Calculated properties

(11-20) CuPdBa₂P₂ surface in P-6m2, film thickness 6.2 Å; DFT (PBEsol); DOS within ~0.2 eV of EF: 0.689 states/eV per atom
(11-20) V₄N₂PAs surface in P-6m2, film thickness 4.5 Å; HSE06 hybrid DFT; DOS within ~0.2 eV of EF: 0.229 states/eV per atom